Computed values

At the r2SCAN+rVV10 level, La/H co-substituted polar orthorhombic ZrO₂, La at 6.25% of the cation sublattice and H at 3.12% of the anion sublattice (σ = 0, Zr₃₀La₂O₆₂H₂ SQS (one configuration), monodomain, direction 1 = longest axis, direction 3 = +P defined from the fluorite structure) (remark: not checked against measurements) shows a piezoelectric strain coefficient d33 of -3.0 pm/V, a piezoelectric strain coefficient d31 of -2.8 pm/V, a piezoelectric strain coefficient d32 of -2.9 pm/V, a piezoelectric strain coefficient d15 of -3.2 pm/V, a piezoelectric strain coefficient d24 of 7.5 pm/V and a thin-film piezoelectric coefficient d33,f along c, substrate-clamped of -4.84 pm/V. At the LDA level, wurtzite ZnO with 8.33% Be on the cation sublattice (no applied stress, one SQS realization with cell contents Zn₄₄Be₄O₄₈, uniformly poled (one domain)) (remark: the same calculation in r2SCAN+rVV10 missed its lab check) shows a piezoelectric strain coefficient d33 of 10.3 pm/V, a piezoelectric strain coefficient d31 of -5.2 pm/V, a piezoelectric strain coefficient d15 of -12.3 pm/V and a thin-film piezoelectric coefficient d33,f along c, substrate-clamped of 5.10 pm/V. According to PBEsol, wurtzite AlN with 8.33% In on the cation sublattice (no applied stress, one SQS realization with cell contents Al₄₄In₄N₄₈, uniformly poled (one domain)) (remark: the same calculation in r2SCAN+rVV10 missed its lab check) has a piezoelectric strain coefficient d33 of 5.9 pm/V, a piezoelectric strain coefficient d31 of -2.5 pm/V, a piezoelectric strain coefficient d15 of -3.5 pm/V and a thin-film piezoelectric coefficient d33,f along c, substrate-clamped of 4.32 pm/V. At the r2SCAN+rVV10 level, the polar Pca2₁ phase of Hf₀.₅Zr₀.₅O₂ with 12.5 cat.% Ce (σ = 0, Hf₁₄Zr₁₄Ce₄O₆₄ SQS (one configuration), monodomain, direction 1 = longest axis, direction 3 = +P defined from the fluorite structure) (remark: not checked against measurements) shows a piezoelectric strain coefficient d33 of -3.0 pm/V, a piezoelectric strain coefficient d31 of -2.1 pm/V, a piezoelectric strain coefficient d32 of -2.2 pm/V, a piezoelectric strain coefficient d15 of -2.1 pm/V, a piezoelectric strain coefficient d24 of 7.9 pm/V and a thin-film piezoelectric coefficient d33,f along c, substrate-clamped of -4.44 pm/V. According to PBEsol, polar orthorhombic (space group No. 29) ZrO₂ co-substituted with La (6.25% of cation sites) and Ge (3.12% of cation sites) plus compensating O-site vacancies (1.56% of O sites) (σ = 0, Zr₂₉La₂GeO₆₃ SQS (one configuration), monodomain, direction 1 = longest axis, direction 3 = +P defined from the fluorite structure) (remark: not checked against measurements; uncertain, as one strain is very soft) has a piezoelectric strain coefficient d33 of -1.8 pm/V, a piezoelectric strain coefficient d31 of -1.1 pm/V, a piezoelectric strain coefficient d32 of -2.9 pm/V, a piezoelectric strain coefficient d15 of 7.1 pm/V and a piezoelectric strain coefficient d24 of 11.3 pm/V. At the r2SCAN level, wurtzite Al₀.₆₇Sc₀.₃₃N with 2.08% Gd on the cation sublattice (no applied stress, one SQS realization with cell contents Al₃₁Sc₁₆GdN₄₈, uniformly poled (one domain)) (remark: the same calculation in r2SCAN+rVV10 missed its lab check) shows a piezoelectric strain coefficient d33 of 21.4 pm/V, a piezoelectric strain coefficient d31 of -7.8 pm/V, a piezoelectric strain coefficient d15 of -2.5 pm/V and a thin-film piezoelectric coefficient d33,f along c, substrate-clamped of 11.65 pm/V. At the r2SCAN level, polar orthorhombic (Pca21) Hf0.5Zr0.5O2 with Ce on 25% of the cation sites (stress-free, one quasi-random Hf12Zr12Ce8O64 cell, single domain, axis 1 the long one and 3 along the polarization as counted from fluorite) (remark: not checked against measurements; functionals disagree widely) shows a piezoelectric strain coefficient d33 of -1.5 pm/V and a thin-film piezoelectric coefficient d33,f along c, substrate-clamped of -2.85 pm/V. According to r2SCAN+rVV10, polar orthorhombic (space group No. 29) ZrO₂ co-substituted with Al (6.25% of cation sites) and Y (6.25% of cation sites) plus compensating O-site vacancies (3.12% of O sites) (σ = 0, Zr₂₈Al₂Y₂O₆₂ SQS (one configuration), monodomain, direction 1 = longest axis, direction 3 = +P defined from the fluorite structure) (remark: not checked against measurements; a more distorted form of the stress-free polar phase is lower) has a piezoelectric strain coefficient d33 of -4.4 pm/V, a piezoelectric strain coefficient d31 of -3.4 pm/V, a piezoelectric strain coefficient d32 of -1.9 pm/V, a piezoelectric strain coefficient d15 of -3.9 pm/V, a piezoelectric strain coefficient d24 of 10.4 pm/V and a thin-film piezoelectric coefficient d33,f along c, substrate-clamped of -5.88 pm/V. At the LDA level, wurtzite AlN:Zr with 12.5% cation-site substitution and 4.17% of cation sites vacant for charge compensation (no applied stress, one SQS realization with cell contents Al₄₀Zr₆N₄₈, uniformly poled (one domain)) (remark: the same calculation in r2SCAN+rVV10 missed its lab check) shows a piezoelectric strain coefficient d33 of 14.3 pm/V, a piezoelectric strain coefficient d31 of -4.8 pm/V, a piezoelectric strain coefficient d15 of -2.9 pm/V and a thin-film piezoelectric coefficient d33,f along c, substrate-clamped of 9.88 pm/V. According to r2SCAN+rVV10, ZrO₂ (polar orthorhombic Pca2₁) doped with Nd on 6.25% of the cation sublattice and charge-balanced by vacancies on 1.56% of O sites (σ = 0, Zr₃₀Nd₂O₆₃ SQS (one configuration), monodomain, direction 1 = longest axis, direction 3 = +P defined from the fluorite structure) (remark: not checked against measurements) has a piezoelectric strain coefficient d33 of -3.2 pm/V, a piezoelectric strain coefficient d31 of -2.0 pm/V, a piezoelectric strain coefficient d32 of -3.6 pm/V, a piezoelectric strain coefficient d15 of -3.2 pm/V, a piezoelectric strain coefficient d24 of 8.6 pm/V and a thin-film piezoelectric coefficient d33,f along c, substrate-clamped of -4.98 pm/V. At the HSE06 level, wurtzite AlN with 12.5% Sr and 12.5% Ti on the cation sublattice (no applied stress, one SQS realization with cell contents Al₃₆Sr₆Ti₆N₄₈, uniformly poled (one domain)) (remark: the same calculation in r2SCAN+rVV10 missed its lab check) shows a piezoelectric strain coefficient d33 of 6.5 pm/V, a piezoelectric strain coefficient d31 of -2.7 pm/V, a piezoelectric strain coefficient d15 of -3.5 pm/V and a thin-film piezoelectric coefficient d33,f along c, substrate-clamped of 4.50 pm/V. According to HSE06, wurtzite AlN with 25% Yb on the cation sublattice (no applied stress, one SQS realization with cell contents Al₃₆Yb₁₂N₄₈, uniformly poled (one domain)) (remark: the same calculation in r2SCAN+rVV10 missed its lab check) has a piezoelectric strain coefficient d33 of 12.8 pm/V, a piezoelectric strain coefficient d31 of -5.3 pm/V, a piezoelectric strain coefficient d15 of -3.5 pm/V and a thin-film piezoelectric coefficient d33,f along c, substrate-clamped of 7.80 pm/V. At the PBEsol level, polar orthorhombic ZrO₂ with both Si substitution (3.12% of cation sites) and uncompensated O-site vacancies (3.12% of O sites) (σ = 0, Zr₃₁SiO₆₂ SQS (one configuration), monodomain, direction 1 = longest axis, direction 3 = +P defined from the fluorite structure) (remark: not checked against measurements) shows a piezoelectric strain coefficient d33 of -4.7 pm/V, a piezoelectric strain coefficient d31 of -1.3 pm/V, a piezoelectric strain coefficient d32 of -1.9 pm/V, a piezoelectric strain coefficient d15 of -2.6 pm/V, a piezoelectric strain coefficient d24 of 10.7 pm/V and a thin-film piezoelectric coefficient d33,f along c, substrate-clamped of -5.81 pm/V. At the PBEsol level, wurtzite Al₀.₈₃Sc₀.₁₇N with charge-compensating vacancies on 4.17% of cation sites and 4.17% of N sites (no applied stress, one SQS realization with cell contents Al₃₈Sc₈N₄₆, uniformly poled (one domain)) shows a piezoelectric strain coefficient d33 of 20.2 pm/V, a piezoelectric strain coefficient d31 of -7.1 pm/V, a piezoelectric strain coefficient d15 of -3.0 pm/V and a thin-film piezoelectric coefficient d33,f along c, substrate-clamped of 12.12 pm/V. According to PBEsol, polar orthorhombic Hf₀.₅Zr₀.₅O₂ with both Si substitution (3.12% of cation sites) and uncompensated O-site vacancies (3.12% of O sites) (σ = 0, Zr₁₆Hf₁₅SiO₆₂ SQS (one configuration), monodomain, direction 1 = longest axis, direction 3 = +P defined from the fluorite structure) (remark: not checked against measurements) has a piezoelectric strain coefficient d33 of -1.6 pm/V, a piezoelectric strain coefficient d31 of -2.6 pm/V, a piezoelectric strain coefficient d32 of -3.4 pm/V, a piezoelectric strain coefficient d15 of -2.0 pm/V, a piezoelectric strain coefficient d24 of 8.0 pm/V and a thin-film piezoelectric coefficient d33,f along c, substrate-clamped of -3.43 pm/V. According to r2SCAN+rVV10, La,W-codoped polar orthorhombic Hf₀.₅Zr₀.₅O₂ (Pca2₁) with 12.5% La and 6.25% W on the cation sites (σ = 0, Hf₁₃Zr₁₃La₄W₂O₆₄ SQS (one configuration), monodomain, direction 1 = longest axis, direction 3 = +P defined from the fluorite structure) (remark: not checked against measurements) has a piezoelectric strain coefficient d33 of -4.9 pm/V, a piezoelectric strain coefficient d31 of -6.6 pm/V, a piezoelectric strain coefficient d32 of 0.9 pm/V, a piezoelectric strain coefficient d15 of -3.9 pm/V, a piezoelectric strain coefficient d24 of 7.9 pm/V and a thin-film piezoelectric coefficient d33,f along c, substrate-clamped of -6.28 pm/V.